DFT results

LC-ωPBE-D3(BJ)/SMD//B3LYP-D4 run on the aqueous cleavage of the Ga-O bond of Ga(OH)2(H2O)-OGa(OH)2(H2O) (a cluster model of Ga2O3) by H3PO4, 3 further explicit waters, etchant at 1 mol/L, a path on which the metal first binds the new group (remark: this method missed its lab check; the metal has fewer neighbors than in many solids, so may react far more easily than its film; the metal may hold too few waters; ωB97M-V's barriers on metals are below measured ones; forms with a further bridge, which can be much lower, were left out) finished: maximum Gibbs energy rise from the reactants or any minimum to a later transition state at 25 °C = 21.9 kJ/mol, log10(k_Eyring/s⁻¹) per bond at 25 °C with 1 mol/L etchant = 9.0
ωB97M-V/C-PCM//B3LYP-D4 run on the aqueous cleavage of the Si-O bond of Si(OH)3-OGe(OH)3 (a cluster model of SiGe's oxide) by H3PO4 with H3O⁺, 3 further explicit waters, etchant at 1 mol/L, its parts already together, an alternative to the lowest path found, associative path (remark: this method missed its lab check) finished: maximum Gibbs energy rise from the reactants or any minimum to a later transition state at 25 °C = 69.5 kJ/mol